As on Ga's site near the interface of Al2O3 on In0.5Ga0.5As(110) (0.9 Å into the In0.5Ga0.5As from interface 2, the lower (110) face of In0.5Ga0.5As against Al2O3, at a site bonded to 3 As + 1 O) was studied in TASK (remark: one site in one model; includes a wider rearrangement of the stack; not converged with the cell's size; the same calculation in HSE06 missed its lab check), where its E(0/-1) − EV, with EV of In0.5Ga0.5As equals 0.65 eV.